Computed values

formula & case & theory & remark & ΔE_pot(t = 24.3 fs) [eV] & ΔE_pot(t = 30.1 fs) [eV] & ΔE_pot(t = 63.2 fs) [eV] & ΔE_pot(t = 150.1 fs) [eV] & ΔE_pot(t = 273 fs) [eV] & ΔE_pot(t = 379.4 fs) [eV] \\
\hline
β-Si3N4(0001), 6.0 nm⁻² NH2 + 6.0 nm⁻² NH, + 5.3 nm⁻² HCl & one impact of a neutral 50 eV Ar atom, normal incidence, aimed 0.1 Å from the highest Si atom, on a line passing 1.22 Å from H 4.1 Å above the top and 0.33 Å from H 3.1 Å above the top, slab at 0 K, depth measured below the host's highest atom, negative above it & r2SCAN molecular dynamics & the total energy wasn't well conserved; one trajectory, not a mean & 7.99 & 6.03 & 19.39 & 23.76 & 15.71 & 14.08 \\